Relaxed structures from a DFT study of a Ge vacancy near the interface of pseudomorphic Si0.5Ge0.5 on Si(001)

They can include metastable forms and reference structures, such as a clean host or a free molecule. Learned potentials proposed many of the starting structures, and made any amorphous part.

A periodic cell (Ge59Si180, charge +2), relaxed in HSE06:
239
Lattice="12.174 0 0 0 12.174 0 0 0 33.1968" pbc="T T T"
Ge 7.917 0.591 0.71
Si 11.591 1.833 0.688
Si 3.043 3.023 0.734
Si 6.671 4.256 0.682
Ge 10.337 5.477 0.684
Ge 1.83 6.674 0.719
Si 5.465 7.969 0.69
Ge 9.116 9.166 0.712
Ge 0.627 10.313 0.701
Si 4.271 11.573 0.731
Ge 0.021 0.024 2.109
Si 3.653 1.21 2.112
Ge 7.242 2.441 2.128
Ge 11.003 3.647 2.123
Si 2.408 4.817 2.111
Ge 6.078 6.112 2.05
Si 1.228 8.501 2.128
Si 4.894 9.764 2.099
Ge 9.773 7.327 2.152
Si 8.494 10.956 2.152
Si 1.853 0.634 3.5
Si 5.43 1.771 3.54
Ge 9.125 3.043 3.529
Si 0.641 4.286 3.549
Ge 4.236 5.458 3.483
Si 11.641 7.884 3.531
Ge 3.058 9.153 3.512
Si 6.678 10.362 3.521
Ge 10.341 11.553 3.54
Ge 7.877 6.735 3.554
Ge 1.213 2.432 4.942
Ge 4.868 3.619 4.944
Si 0.047 6.106 4.927
Si 3.66 7.291 4.88
Si 7.271 8.584 4.927
Ge 11.018 9.683 4.948
Si 2.448 11.024 4.883
Si 6.058 12.141 4.929
Ge 9.709 1.208 5.001
Ge 8.509 4.879 4.973
Si 7.819 0.614 6.334
Si 3.033 3.06 6.348
Ge 5.428 7.919 6.321
Ge 9.122 9.089 6.341
Si 4.21 11.566 6.303
Si 11.564 1.816 6.371
Si 6.696 4.221 6.351
Ge 10.417 5.486 6.356
Ge 1.898 6.72 6.36
Ge 0.701 10.407 6.384
Ge 3.631 1.219 7.733
Si 7.251 2.419 7.718
Si 10.999 3.623 7.726
Si 2.48 4.854 7.734
Ge 6.151 6.08 7.739
Ge 8.432 10.957 7.722
Si 12.122 0.021 7.775
Si 9.842 7.316 7.76
Ge 4.5 9.677 7.79
Ge 1.625 8.67 7.89
Si 1.793 0.572 9.124
Si 5.456 1.887 9.132
Ge 9.128 3.014 9.072
Ge 0.656 4.211 9.148
Si 4.279 5.474 9.1
Si 8.005 6.726 9.122
Ge 6.507 10.327 9.147
Si 10.306 11.52 9.137
Ge 11.724 7.953 9.178
Ge 9.725 1.175 10.542
Si 4.831 3.666 10.545
Ge 8.525 4.876 10.505
Ge 7.316 8.512 10.545
Si 10.918 9.744 10.537
Si 2.402 10.957 10.496
Ge 6.087 0.079 10.569
Si 1.268 2.378 10.578
Si 0.052 6.059 10.551
Ge 3.663 7.213 10.61
Si 3.05 3.044 11.942
Ge 6.675 4.229 11.942
Ge 10.374 5.495 11.935
Si 5.495 7.925 11.948
Si 9.126 9.187 11.948
Ge 0.593 10.336 11.906
Ge 4.208 11.572 11.919
Si 7.928 0.618 11.999
Ge 11.596 1.793 11.959
Si 1.795 6.643 11.971
Si 3.627 1.252 13.339
Si 8.562 10.982 13.345
Si 7.329 2.422 13.367
Ge 10.958 3.653 13.398
Si 2.448 4.837 13.362
Ge 6.035 6.068 13.396
Ge 9.686 7.343 13.353
Ge 1.207 8.486 13.356
Ge 4.887 9.735 13.356
Si 0 12.157 13.377
Ge 1.829 0.609 14.744
Si 0.633 4.277 14.749
Si 10.363 11.547 14.742
Ge 5.48 1.818 14.757
Si 9.098 3.061 14.768
Si 4.208 5.451 14.795
Si 7.897 6.675 14.775
Ge 11.526 7.944 14.811
Ge 3.061 9.073 14.799
Ge 6.747 10.381 14.774
Ge 9.73 1.217 16.148
Si 6.086 0.005 16.195
Ge 1.223 2.471 16.191
Si 4.862 3.66 16.168
Si 8.504 4.863 16.15
Ge 0.005 6.064 16.195
Si 3.651 7.245 16.204
Ge 7.314 8.492 16.196
Si 10.937 9.789 16.191
Ge 2.443 10.948 16.211
Si 6.69 4.263 17.528
Si 7.894 0.6 17.562
Si 11.552 1.832 17.572
Si 3.081 3.054 17.571
Si 10.308 5.456 17.554
Si 1.843 6.692 17.587
Si 5.453 7.889 17.57
Si 9.153 9.141 17.575
Si 0.576 10.353 17.575
Si 4.293 11.569 17.58
Si 12.167 0.009 18.93
Si 3.664 1.22 18.929
Si 7.298 2.441 18.907
Si 10.936 3.651 18.929
Si 2.443 4.866 18.939
Si 6.086 6.073 18.921
Si 9.745 7.298 18.916
Si 1.209 8.524 18.925
Si 4.868 9.727 18.926
Si 8.514 10.957 18.928
Si 1.828 0.612 20.281
Si 5.484 1.832 20.287
Si 9.116 3.04 20.287
Si 0.602 4.257 20.28
Si 4.267 5.473 20.295
Si 7.914 6.694 20.276
Si 11.565 7.901 20.286
Si 3.036 9.135 20.284
Si 6.693 10.338 20.287
Si 10.34 11.57 20.287
Si 9.729 1.217 21.649
Si 1.212 2.434 21.642
Si 8.519 4.871 21.643
Si 0.002 6.081 21.648
Si 3.651 7.307 21.643
Si 7.304 8.514 21.645
Si 10.952 9.736 21.638
Si 2.432 10.96 21.644
Si 6.086 12.171 21.641
Si 4.872 3.65 21.654
Si 7.908 0.604 23.007
Si 11.561 1.825 23.003
Si 3.039 3.043 23.004
Si 6.697 4.263 23.01
Si 10.347 5.475 23.004
Si 1.828 6.694 23.004
Si 5.477 7.912 23.004
Si 9.131 9.126 23.003
Si 0.604 10.348 23
Si 4.26 11.567 23.002
Si 12.169 -0.001 24.363
Si 3.649 1.218 24.362
Si 7.304 2.433 24.365
Si 10.956 3.651 24.365
Si 2.434 4.869 24.365
Si 6.086 6.088 24.367
Si 9.74 7.302 24.364
Si 1.214 8.522 24.361
Si 4.868 9.74 24.36
Si 8.519 10.952 24.364
Si 1.823 0.611 25.72
Si 5.476 1.826 25.721
Si 9.131 3.04 25.725
Si 0.608 4.264 25.724
Si 4.26 5.476 25.724
Si 7.914 6.694 25.725
Si 11.565 7.914 25.724
Si 3.042 9.131 25.718
Si 6.693 10.345 25.722
Si 10.344 11.563 25.725
Si 6.085 -0.001 27.079
Si 9.739 1.216 27.087
Si 1.219 2.438 27.082
Si 4.87 3.65 27.084
Si 8.521 4.865 27.084
Si 12.172 6.089 27.086
Si 3.648 7.304 27.078
Si 7.303 8.521 27.083
Si 10.954 9.739 27.086
Si 2.434 10.959 27.076
Si 7.908 0.608 28.441
Si 11.569 1.827 28.442
Si 3.045 3.046 28.444
Si 6.696 4.255 28.445
Si 10.346 5.476 28.444
Si 1.826 6.7 28.444
Si 5.475 7.907 28.436
Si 9.126 9.132 28.447
Si 0.611 10.352 28.438
Si 4.259 11.566 28.437
Si 0.013 0.004 29.802
Si 3.653 1.218 29.801
Si 7.299 2.429 29.809
Si 10.96 3.65 29.804
Si 2.438 4.875 29.803
Si 6.079 6.082 29.8
Si 9.728 7.3 29.802
Si 1.218 8.531 29.799
Si 4.869 9.735 29.788
Si 8.52 10.964 29.806
Si 11.558 7.919 31.146
Si 1.838 0.606 31.172
Si 5.47 1.826 31.173
Si 9.132 3.037 31.16
Si 0.617 4.256 31.161
Si 4.26 5.48 31.172
Si 7.897 6.693 31.164
Si 3.05 9.134 31.157
Si 6.686 10.349 31.153
Si 10.357 11.578 31.155
Si 9.77 1.228 32.527
Si 1.237 2.435 32.534
Si 4.845 3.648 32.54
Si 8.482 4.85 32.511
Si 0 6.094 32.491
Si 3.669 7.319 32.522
Si 7.278 8.524 32.513
Si 10.955 9.747 32.498
Si 2.477 10.959 32.529
Si 6.062 12.162 32.522

A periodic cell (Ge59Si180, charge +1, net moment 1 μB), relaxed in HSE06:
239
Lattice="12.174 0 0 0 12.174 0 0 0 33.1968" pbc="T T T"
Ge 7.913 0.601 0.707
Si 11.585 1.841 0.684
Si 3.042 3.031 0.727
Si 6.672 4.264 0.678
Ge 10.335 5.481 0.684
Ge 1.828 6.68 0.719
Si 5.463 7.974 0.69
Ge 9.114 9.172 0.711
Ge 0.625 10.321 0.702
Si 4.269 11.58 0.731
Ge 6.079 6.116 2.049
Ge 0.015 0.037 2.106
Si 3.653 1.223 2.106
Ge 7.242 2.453 2.128
Ge 10.998 3.65 2.126
Si 2.406 4.821 2.109
Si 1.225 8.508 2.128
Si 4.892 9.77 2.099
Si 8.488 10.966 2.145
Ge 9.77 7.331 2.15
Si 1.851 0.652 3.49
Si 5.431 1.782 3.535
Ge 9.121 3.051 3.538
Si 0.636 4.291 3.547
Ge 4.235 5.46 3.479
Si 11.635 7.891 3.527
Ge 3.055 9.161 3.512
Si 6.679 10.368 3.518
Ge 10.332 11.562 3.533
Ge 7.877 6.741 3.554
Ge 1.215 2.444 4.948
Ge 4.866 3.625 4.948
Si 0.046 6.112 4.922
Si 3.662 7.292 4.872
Si 7.266 8.588 4.927
Ge 11.006 9.695 4.938
Si 2.442 11.047 4.865
Si 6.055 12.152 4.92
Ge 9.706 1.211 5.008
Ge 8.503 4.889 4.984
Si 7.813 0.616 6.338
Ge 1.896 6.72 6.348
Ge 5.427 7.928 6.315
Ge 9.119 9.094 6.341
Si 4.211 11.573 6.284
Si 11.565 1.819 6.378
Si 3.033 3.072 6.363
Si 6.686 4.237 6.364
Ge 10.419 5.495 6.36
Ge 0.691 10.418 6.354
Ge 3.63 1.217 7.732
Si 7.244 2.425 7.721
Si 11.003 3.63 7.729
Si 2.496 4.878 7.749
Ge 8.402 10.95 7.731
Si 12.12 0.017 7.773
Ge 6.13 6.095 7.758
Si 9.859 7.331 7.768
Ge 1.667 8.706 7.834
Ge 4.419 9.669 7.76
Si 1.803 0.535 9.128
Si 5.449 1.896 9.14
Ge 9.127 3.017 9.072
Si 8.007 6.736 9.12
Ge 6.455 10.307 9.136
Si 10.297 11.513 9.131
Ge 0.666 4.21 9.15
Si 4.258 5.54 9.152
Ge 11.771 7.964 9.167
Ge 9.724 1.172 10.538
Si 4.821 3.695 10.532
Ge 8.524 4.882 10.505
Si 10.924 9.739 10.534
Si 2.416 10.919 10.523
Ge 6.076 0.074 10.559
Si 1.28 2.36 10.573
Si 0.079 6.067 10.557
Ge 3.6 7.404 10.557
Ge 7.288 8.508 10.551
Si 3.056 3.042 11.943
Ge 6.669 4.231 11.942
Ge 10.385 5.502 11.924
Si 9.119 9.182 11.935
Ge 0.59 10.331 11.92
Ge 4.213 11.569 11.936
Si 7.924 0.609 11.992
Ge 11.6 1.787 11.954
Si 1.836 6.634 11.972
Si 5.472 7.89 11.954
Si 3.632 1.253 13.343
Ge 9.682 7.341 13.349
Si 8.565 10.978 13.341
Si 7.328 2.419 13.358
Ge 10.965 3.654 13.389
Si 2.445 4.835 13.366
Ge 6.04 6.072 13.404
Ge 1.205 8.467 13.354
Ge 4.901 9.721 13.353
Si 0 12.154 13.381
Ge 1.831 0.609 14.746
Si 10.362 11.545 14.742
Ge 5.484 1.816 14.76
Si 9.1 3.058 14.757
Si 0.637 4.268 14.751
Si 4.212 5.44 14.797
Si 7.9 6.662 14.778
Ge 11.524 7.941 14.809
Ge 3.063 9.069 14.792
Ge 6.751 10.376 14.774
Ge 9.73 1.216 16.144
Si 6.09 0.001 16.194
Ge 1.22 2.467 16.195
Si 4.864 3.657 16.172
Si 8.511 4.856 16.151
Ge 0.004 6.059 16.192
Si 3.652 7.241 16.198
Ge 7.319 8.486 16.194
Si 10.937 9.785 16.191
Ge 2.445 10.942 16.206
Si 6.694 4.259 17.528
Si 7.896 0.599 17.561
Si 11.551 1.827 17.573
Si 3.082 3.049 17.572
Si 10.313 5.448 17.555
Si 1.844 6.69 17.583
Si 5.454 7.885 17.566
Si 9.154 9.137 17.576
Si 0.578 10.35 17.572
Si 4.294 11.565 17.576
Si 12.166 0.004 18.93
Si 3.665 1.216 18.928
Si 7.3 2.438 18.908
Si 10.939 3.646 18.93
Si 2.445 4.863 18.936
Si 6.088 6.071 18.919
Si 9.747 7.293 18.915
Si 1.209 8.521 18.922
Si 4.869 9.724 18.923
Si 8.515 10.955 18.927
Si 1.828 0.61 20.279
Si 5.485 1.829 20.286
Si 9.117 3.038 20.287
Si 0.605 4.255 20.279
Si 4.269 5.472 20.292
Si 7.915 6.692 20.274
Si 11.566 7.899 20.284
Si 3.037 9.133 20.281
Si 6.694 10.336 20.285
Si 10.34 11.567 20.287
Si 9.731 1.215 21.649
Si 1.214 2.432 21.641
Si 8.519 4.87 21.642
Si 0.003 6.079 21.646
Si 3.652 7.306 21.64
Si 7.305 8.514 21.643
Si 10.953 9.733 21.637
Si 2.432 10.958 21.642
Si 6.087 12.17 21.64
Si 4.873 3.649 21.652
Si 7.908 0.603 23.006
Si 11.562 1.825 23.002
Si 3.04 3.043 23.002
Si 6.697 4.262 23.008
Si 10.347 5.475 23.002
Si 1.828 6.694 23.002
Si 5.477 7.912 23.002
Si 9.13 9.126 23.002
Si 0.604 10.347 22.999
Si 4.259 11.567 23
Si 12.169 -0.001 24.361
Si 3.65 1.218 24.36
Si 7.304 2.433 24.364
Si 10.956 3.651 24.364
Si 2.435 4.87 24.363
Si 6.086 6.088 24.366
Si 9.74 7.302 24.363
Si 1.215 8.522 24.359
Si 4.868 9.74 24.358
Si 8.52 10.952 24.363
Si 1.823 0.612 25.718
Si 5.476 1.828 25.72
Si 9.131 3.042 25.723
Si 0.607 4.266 25.722
Si 4.259 5.478 25.723
Si 7.914 6.696 25.724
Si 11.564 7.915 25.723
Si 3.041 9.133 25.717
Si 6.692 10.347 25.721
Si 10.344 11.565 25.723
Si 6.084 0.001 27.078
Si 9.739 1.218 27.085
Si 1.218 2.44 27.08
Si 4.869 3.652 27.082
Si 8.521 4.867 27.083
Si 12.172 6.091 27.084
Si 3.648 7.307 27.077
Si 7.303 8.523 27.082
Si 10.953 9.741 27.085
Si 2.433 10.961 27.075
Si 7.907 0.611 28.44
Si 11.569 1.83 28.441
Si 3.043 3.05 28.442
Si 6.694 4.259 28.444
Si 10.345 5.48 28.443
Si 1.825 6.704 28.443
Si 5.474 7.911 28.434
Si 9.124 9.136 28.445
Si 0.61 10.355 28.437
Si 4.257 11.57 28.436
Si 0.011 0.007 29.801
Si 3.65 1.222 29.8
Si 7.297 2.432 29.806
Si 10.959 3.654 29.802
Si 2.437 4.879 29.801
Si 6.079 6.086 29.798
Si 9.727 7.305 29.801
Si 1.217 8.535 29.799
Si 4.867 9.739 29.788
Si 8.519 10.967 29.805
Si 11.557 7.924 31.146
Si 1.835 0.611 31.171
Si 5.466 1.832 31.17
Si 9.129 3.042 31.156
Si 0.616 4.261 31.159
Si 4.26 5.486 31.17
Si 7.897 6.699 31.162
Si 3.049 9.139 31.157
Si 6.684 10.355 31.153
Si 10.355 11.582 31.154
Si 9.766 1.234 32.523
Si 1.234 2.441 32.532
Si 4.845 3.655 32.536
Si 8.483 4.856 32.508
Si 12.172 6.098 32.491
Si 3.667 7.325 32.522
Si 7.277 8.53 32.513
Si 10.953 9.752 32.498
Si 2.475 10.965 32.529
Si 6.059 12.169 32.52

A periodic cell (Ge59Si180), relaxed in HSE06:
239
Lattice="12.174 0 0 0 12.174 0 0 0 33.1968" pbc="T T T"
Ge 7.91 0.606 0.703
Si 11.578 1.839 0.679
Si 3.042 3.029 0.72
Si 6.68 4.26 0.675
Ge 10.338 5.474 0.68
Ge 1.828 6.676 0.721
Si 5.465 7.969 0.693
Ge 9.114 9.17 0.708
Ge 0.623 10.323 0.706
Si 4.268 11.58 0.731
Ge 6.083 6.105 2.047
Ge 0.012 0.043 2.107
Si 3.656 1.227 2.103
Ge 7.249 2.455 2.135
Ge 10.991 3.641 2.128
Si 2.405 4.81 2.106
Ge 9.77 7.323 2.139
Si 1.224 8.506 2.127
Si 4.893 9.768 2.098
Si 8.488 10.971 2.135
Si 1.852 0.663 3.486
Si 5.435 1.786 3.535
Si 0.631 4.278 3.542
Ge 4.237 5.442 3.472
Ge 7.885 6.733 3.548
Si 11.627 7.887 3.518
Ge 3.055 9.157 3.509
Si 6.687 10.369 3.509
Ge 10.324 11.568 3.528
Ge 9.123 3.047 3.562
Si 2.444 11.056 4.849
Si 0.035 6.099 4.903
Si 3.667 7.273 4.851
Si 7.277 8.582 4.909
Ge 10.994 9.696 4.921
Si 6.064 12.154 4.909
Ge 9.718 1.204 5.034
Ge 1.221 2.446 4.966
Ge 4.86 3.615 4.965
Ge 8.496 4.892 5.005
Si 7.81 0.616 6.349
Ge 1.885 6.699 6.307
Ge 5.436 7.934 6.279
Ge 9.118 9.094 6.341
Ge 0.679 10.415 6.315
Si 4.222 11.577 6.261
Si 11.587 1.797 6.41
Si 3.035 3.064 6.401
Si 6.67 4.25 6.388
Ge 10.423 5.491 6.371
Si 7.233 2.429 7.733
Si 11.013 3.621 7.742
Ge 1.69 8.697 7.735
Ge 4.376 9.645 7.69
Ge 8.385 10.941 7.744
Ge 3.62 1.179 7.757
Si 2.499 4.899 7.764
Ge 6.106 6.127 7.772
Si 9.873 7.338 7.777
Si 12.157 12.152 7.802
Ge 9.125 3.019 9.08
Si 8.001 6.759 9.123
Ge 6.402 10.316 9.123
Si 10.302 11.494 9.136
Si 1.868 0.348 9.194
Si 5.423 1.94 9.152
Ge 0.689 4.167 9.168
Si 4.198 5.708 9.189
Ge 11.817 7.965 9.153
Ge 9.727 1.163 10.539
Si 4.783 3.786 10.523
Ge 8.52 4.896 10.505
Si 10.951 9.726 10.544
Si 2.534 10.577 10.548
Ge 6.04 0.09 10.566
Si 1.317 2.266 10.56
Si 0.107 6.056 10.557
Ge 3.503 7.704 10.589
Ge 7.266 8.531 10.558
Si 3.051 3.048 11.945
Ge 6.654 4.249 11.937
Ge 10.393 5.512 11.916
Si 9.121 9.189 11.928
Ge 0.613 10.332 11.947
Si 7.911 0.609 11.984
Ge 11.612 1.779 11.953
Si 1.844 6.668 11.991
Si 5.45 7.92 11.978
Ge 4.19 11.564 11.966
Si 3.636 1.256 13.346
Si 7.321 2.428 13.347
Ge 9.676 7.346 13.347
Si 8.57 10.985 13.341
Ge 10.971 3.656 13.376
Si 2.443 4.848 13.361
Ge 6.025 6.088 13.405
Ge 1.172 8.464 13.393
Ge 4.927 9.746 13.393
Si 0.007 12.145 13.385
Si 9.1 3.067 14.743
Si 0.634 4.283 14.748
Si 10.366 11.555 14.745
Ge 1.829 0.626 14.753
Ge 5.483 1.824 14.762
Si 4.207 5.443 14.804
Si 7.89 6.669 14.775
Ge 11.497 7.944 14.836
Ge 3.06 9.075 14.796
Ge 6.773 10.39 14.801
Ge 9.726 1.227 16.14
Si 8.508 4.861 16.145
Si 6.095 0.016 16.205
Ge 1.217 2.481 16.193
Si 4.865 3.661 16.175
Ge 12.17 6.061 16.201
Si 3.649 7.248 16.202
Ge 7.326 8.489 16.205
Si 10.927 9.797 16.203
Ge 2.444 10.952 16.206
Si 6.693 4.266 17.53
Si 7.899 0.613 17.568
Si 11.548 1.839 17.572
Si 3.078 3.058 17.574
Si 10.305 5.45 17.559
Si 1.839 6.696 17.585
Si 5.454 7.891 17.568
Si 9.152 9.145 17.592
Si 0.577 10.36 17.574
Si 4.293 11.573 17.578
Si 12.163 0.014 18.929
Si 3.662 1.223 18.929
Si 7.3 2.449 18.913
Si 10.934 3.65 18.935
Si 2.444 4.87 18.939
Si 6.09 6.077 18.921
Si 9.748 7.297 18.922
Si 1.208 8.528 18.924
Si 4.869 9.731 18.924
Si 8.511 10.965 18.934
Si 1.825 0.617 20.279
Si 5.482 1.836 20.287
Si 9.116 3.044 20.294
Si 0.603 4.261 20.28
Si 4.268 5.479 20.293
Si 7.914 6.699 20.279
Si 11.567 7.903 20.288
Si 3.036 9.14 20.281
Si 6.69 10.344 20.289
Si 10.339 11.574 20.29
Si 6.084 0.003 21.642
Si 1.212 2.438 21.642
Si 8.518 4.876 21.647
Si 0.003 6.084 21.649
Si 3.652 7.312 21.641
Si 7.305 8.52 21.646
Si 10.952 9.739 21.638
Si 2.43 10.964 21.642
Si 9.729 1.22 21.653
Si 4.871 3.655 21.654
Si 7.906 0.608 23.009
Si 11.561 1.83 23.004
Si 3.039 3.048 23.003
Si 6.696 4.267 23.01
Si 10.347 5.48 23.005
Si 1.829 6.699 23.004
Si 5.476 7.918 23.003
Si 9.13 9.131 23.004
Si 0.603 10.352 22.999
Si 4.256 11.572 23.001
Si 12.168 0.003 24.362
Si 3.648 1.223 24.362
Si 7.303 2.437 24.366
Si 10.955 3.656 24.366
Si 2.434 4.874 24.364
Si 6.084 6.093 24.367
Si 9.739 7.306 24.365
Si 1.214 8.527 24.36
Si 4.867 9.745 24.359
Si 8.518 10.956 24.365
Si 1.822 0.615 25.719
Si 5.474 1.83 25.721
Si 9.13 3.045 25.725
Si 0.607 4.269 25.723
Si 4.259 5.481 25.724
Si 7.913 6.699 25.724
Si 11.564 7.919 25.724
Si 3.041 9.136 25.718
Si 6.691 10.349 25.722
Si 10.344 11.568 25.724
Si 6.082 0.003 27.078
Si 9.738 1.22 27.086
Si 1.217 2.443 27.08
Si 4.869 3.655 27.082
Si 8.52 4.87 27.084
Si 12.173 6.095 27.085
Si 3.647 7.31 27.078
Si 7.301 8.525 27.082
Si 10.953 9.744 27.085
Si 2.432 10.963 27.076
Si 7.906 0.612 28.439
Si 11.568 1.831 28.44
Si 3.043 3.051 28.442
Si 6.694 4.261 28.443
Si 10.345 5.482 28.442
Si 1.825 6.706 28.444
Si 5.473 7.913 28.435
Si 9.124 9.137 28.445
Si 0.609 10.356 28.437
Si 4.256 11.571 28.437
Si 0.009 0.007 29.8
Si 3.648 1.223 29.799
Si 7.296 2.432 29.804
Si 10.96 3.655 29.8
Si 2.439 4.88 29.802
Si 6.08 6.088 29.798
Si 9.728 7.307 29.801
Si 1.217 8.536 29.801
Si 4.866 9.74 29.789
Si 8.517 10.967 29.804
Si 11.558 7.923 31.148
Si 1.833 0.61 31.171
Si 5.465 1.832 31.167
Si 9.129 3.042 31.15
Si 0.617 4.261 31.157
Si 4.262 5.487 31.171
Si 7.898 6.699 31.162
Si 3.048 9.139 31.161
Si 6.682 10.355 31.154
Si 10.353 11.581 31.152
Si 9.763 1.233 32.518
Si 1.23 2.44 32.53
Si 4.849 3.654 32.535
Si 8.487 4.853 32.502
Si 0 6.095 32.49
Si 3.668 7.323 32.525
Si 7.276 8.529 32.513
Si 10.954 9.753 32.498
Si 2.473 10.965 32.532
Si 6.057 12.171 32.519
